formula; symmetry; system; theory; remark; result
trigonal CdZn2Se3; P3m1; gallium-on-zinc substitution (site 1 of 2), 1 in 8; DFT-r2SCAN; -; substitution energy 1.4 eV
monoclinic Cr8B3C; C2; -; DFT-r2SCAN; -; "density of states within about 0.4 eV of the Fermi level 0.750 states/eV per atom; energy of mixing from Cr2B and Cr2C in the Fddd structure -13.66 meV/atom"
monoclinic Zr6C2NSe3; C2/m; chlorine-on-selenium substitution (site 1 of 2), 1 in 9; DFT-PBEsol; -; substitution energy 0.3 eV
triclinic Se5S3; P1; -; PBEsol+D3; doubtful: it includes the strain energy of another functional's geometry; energy of mixing from Se and S in the C2/c structure 34.77 meV/atom
HfPd6Al; P4/mmm; Ag substituting for Pd (next to 4 Hf and 8 Pd), 1 in 24; DFT-r2SCAN; doubtful; density of states within about 0.4 eV of the Fermi level 0.348 states/eV per atom
rhombohedral SrBi2ZrO6; R3; neutral bismuth-on-strontium antisite defect, 40-atom cell, from the pure elements; SevenNet-0 (machine-learned potential); -; formation energy 4.5 eV
rhombohedral TaW2Mo2 (0001); R-3m; 13.7 Å film; r2SCAN+SOC; -; density of states within about 0.2 eV of the Fermi level 0.671 states/eV per atom
trigonal Mg2NiO3 (11-20); P-3m1; 8.9 Å film; DFT-HSE06; -; calculated band gap 2.8 eV
tetragonal ScPt5P; P4/mmm; neutral phosphorus vacancy, 28-atom cell; DFT (LDA); -; density of states within about 0.4 eV of the Fermi level 0.493 states/eV per atom
tetragonal Ba2UMnS4O2; I4/mmm; -; DFT-r2SCAN; doubtful: the cell and its end members may not have kept one structure; energy of mixing from Ba2UMnO6 and Ba2UMnS6 in the Fm-3m structure -68.57 meV/atom
cubic lead diselenide (PbSe2); Pa-3; -; DFT-PBEsol; -; "lattice constant a 7.144 Å; density 6.651 g/cm³; mean distance to the nearest neighbour 2.596 Å; shortest distance between two atoms 2.371 Å"
monoclinic SnGe4Si (0 1 0); Cm; 8.2 Å film, hydrogen-capped; HSE12s; -; calculated smallest direct gap 1.747 eV